1. cyclo[CH(SiCl<sub>3</sub>)CHCHCHCH]* to cyclo[CH(SiCl<sub>2</sub>)CHCHCHCH]* + Cl* over Si-terminated C54-TiSi<sub>2</sub>(111): optB88-vdW//rev-vdW-DF2 (remark: the same calculation in rev-vdW-DF2 missed its lab check) energy barrier for the surface reaction from the adsorbed initial state 1.02 eV, transition-state level on the energy profile, with the gas-phase reactant as zero 0.12 eV
2. elementary step HCHO* → HCO* + H* at the N/Ti-terminated (100) surface of TiN: r2SCAN+rVV10//rev-vdW-DF2 (remark: the same calculation in rev-vdW-DF2 missed its lab check) energy barrier for the surface reaction from the adsorbed initial state 1.38 eV, transition-state level on the energy profile, with the gas-phase reactant as zero -0.28 eV
3. SiI<sub>2</sub>N(CH<sub>3</sub>)<sub>2</sub>* → SiIN(CH<sub>3</sub>)<sub>2</sub>* + I* on the Si-terminated Mo<sub>3</sub>Si(110) surface: RPBE//rev-vdW-DF2 (remark: the saddle has no imaginary mode on a rigid slab) energy barrier for the surface reaction from the adsorbed initial state 0.08 eV
4. CCHCC* → CHC* + C2* on Al/Co-terminated CoAl(110): optB88-vdW//rev-vdW-DF2 (remark: the same calculation in rev-vdW-DF2 missed its lab check) energy barrier for the surface reaction from the adsorbed initial state 1.22 eV
5. reaction Ta((CH3)3CN)(CH3NCH2)(N(CH3)2)2* → Ta((CH3)3CN)(N(CH3)2)2* + CH3NCH2* on N-terminated ε-TaN(10-11): RPBE//rev-vdW-DF2 energy barrier for the surface reaction from the adsorbed initial state 0.17 eV
6. C<sub>2</sub>H<sub>2</sub>* → 2 CH* on B-precovered Rh(111) (23.8 B/nm²), simulation cell of 1.01 nm² in the surface plane: RPBE//rev-vdW-DF2 (remark: the surface itself rearranges; the layer rearranges into a lower form than its reference; the layer has a lower arrangement that the search missed; counts from the reactant's rearranged layer; the top may be too high, as its layer is in a higher form than the reactant's) energy barrier for the surface reaction from the adsorbed initial state 1.34 eV, E<sub>a</sub>,rev (from separately adsorbed products) 1.49 eV
7. CH<sub>3</sub>OH* → CH<sub>2</sub>OH* + H* on EtCp-precovered Ru(0001) (1.3 EtCp/nm²), simulation cell of 1.59 nm² in the surface plane: optB88-vdW//rev-vdW-DF2 (remark: the same calculation in rev-vdW-DF2 missed its lab check on clean surfaces' barriers) energy barrier for the surface reaction from the adsorbed initial state 0.85 eV, E<sub>a</sub>,rev (from separately adsorbed products) 0.91 eV
8. the reaction AlCl3* → AlCl2* + Cl* on Mo(111): RPBE//rev-vdW-DF2 (remark: it probably has a faster way to split) energy barrier for the surface reaction from the adsorbed initial state 0.38 eV, transition-state level on the energy profile, with the gas-phase reactant as zero -2.48 eV
9. SiH<sub>2</sub>* → SiH* + H* on W(110): rev-vdW-DF2 (remark: this method missed its lab check) energy barrier for the surface reaction from the adsorbed initial state 0.03 eV
10. the reaction CH3NH* → CH2NH* + H* on Si-terminated MnP-type RhSi(011) (axes b < a < c): r2SCAN+rVV10//rev-vdW-DF2 (remark: the same calculation in rev-vdW-DF2 missed its lab check) energy barrier for the surface reaction from the adsorbed initial state 0.94 eV
11. CHCHCHCHCH* → CHCHCHCH* + CH* on the Si-terminated (10-11) surface of hexagonal MoSi<sub>2</sub>: rev-vdW-DF2 (remark: this method missed its lab check) energy barrier for the surface reaction from the adsorbed initial state 1.11 eV
12. elementary step SiHCH3* → SiCH3* + H* on the Si-terminated (210) surface of TiSi (cell with b < c < a): r2SCAN+rVV10//rev-vdW-DF2 (remark: the same calculation in rev-vdW-DF2 missed its lab check) energy barrier for the surface reaction from the adsorbed initial state 0.66 eV
13. elementary step CH<sub>3</sub>CH<sub>2</sub>C* → CH<sub>3</sub>CHC* + H* at the Ni/Si-terminated (111) surface of NiSi: optB88-vdW//rev-vdW-DF2 (remark: the same calculation in rev-vdW-DF2 missed its lab check) energy barrier for the surface reaction from the adsorbed initial state 0.76 eV
14. the reaction Al(CH3)2Cl* → Al(CH3)2* + Cl* on Al-terminated Al3Ti(110): r2SCAN+rVV10//rev-vdW-DF2 (remark: the same calculation in rev-vdW-DF2 missed its lab check; an adsorbate has partly split; only an estimate, as no saddle converged; the top lies below the separated reactants or products) energy barrier for the surface reaction from the adsorbed initial state -0.11 eV
15. CH<sub>3</sub>C(CH<sub>2</sub>)CH<sub>3</sub>* → CH<sub>3</sub>C(CH)CH<sub>3</sub>* + H* on Cu(111): rev-vdW-DF2 (remark: this method missed its lab check) energy barrier for the surface reaction from the adsorbed initial state 1.49 eV, transition-state level on the energy profile, with the gas-phase reactant as zero 0.98 eV
16. SiHF<sub>3</sub>* → SiF<sub>3</sub>* + H* on the Si-terminated Mo<sub>5</sub>Si<sub>3</sub>(110) surface: RPBE//rev-vdW-DF2 (remark: the saddle is mainly another motion than the bond's breaking; the reactant is unbound in this method, so this means little) energy barrier for the surface reaction from the adsorbed initial state 0.29 eV